[transition-state theory on CCSD(T)//PBE0-D3(BJ)] the gas-phase reaction Ca(dmap)2 + H2O → Ca(OH)(dmap) + Hdmap, dmap: 1-dimethylamino-2-propoxo (remark: not checked against measurements; the saddle lies below the separated products; the reactants first form a complex; the barrier from the reactants' complex may be much higher): log10 of the pseudo-first-order rate coefficient (s⁻¹) at 200 °C under 100 Pa of the co-reactant = 2.6, log10 of the pseudo-first-order rate coefficient (s⁻¹) at 300 °C under 100 Pa of the co-reactant = 3.8, log10 of the pseudo-first-order rate coefficient (s⁻¹) at 400 °C under 100 Pa of the co-reactant = 4.6
[HISS] monoclinic HfO2, substitutional Li impurity at the Hf site, spin-polarized, total moment 1 μB at charge state 0 and 0 μB at charge state -1 (remark: the host also self-traps holes; such values missed their lab check): Eem for hole capture at q = -1 (vertical, if radiative) = 0.31 eV, vertical hole photoionization energy of the defect in charge state 0 = 3.73 eV